Compound & Space group & Method & Result \\
\hline
monoclinic C14H8AgN5 & C2/c, #15 & r²SCAN+rVV10 & hydrogen 1s occupation number per atom 0.7; normalized first moment of the occupied H 1s projected density of states about the VBM -6.67 eV \\
hexagonal Sn3Sc5Se & P63/mcm, #193 & r²SCAN & imaginary dielectric function ε2 (interband only) at 0.5 eV 47; imaginary dielectric function ε2 (interband only) at 0.75 eV 32; imaginary dielectric function ε2 (interband only) at 1 eV 24; imaginary dielectric function ε2 (interband only) at 1.25 eV 17; imaginary dielectric function ε2 (interband only) at 1.5 eV 17; imaginary dielectric function ε2 (interband only) at 2 eV 19 \\